Simulation summary

compound  symmetry  case  method  remark  transverse orbital magnetoresistance Δρ/ρ (averaged over three axes, with field times mean free path at 100 T nm) [%]  transverse orbital magnetoresistance Δρ/ρ (averaged over three axes, with field times mean free path at 1000 T nm) [%]  longitudinal orbital magnetoresistance Δρ/ρ (averaged over three axes, with field times mean free path at 100 T nm) [%]  longitudinal orbital magnetoresistance Δρ/ρ (averaged over three axes, with field times mean free path at 1000 T nm) [%]
shandite-type Rh<sub>3</sub>In<sub>2</sub>S<sub>2</sub>  -  cell and coordinates from the r²SCAN meta-GGA  LAK + Boltzmann transport with a constant mean free path  not checked against measurements  0.38  16  0.23  9.3
SrPb<sub>3</sub>  Pm-3m  cell and coordinates from the r²SCAN meta-GGA  r2SCAN + Boltzmann transport with a constant mean free path  not checked against measurements; the lattice has imaginary phonons at 295 K in one or more functionals  7.5  150  2.6  21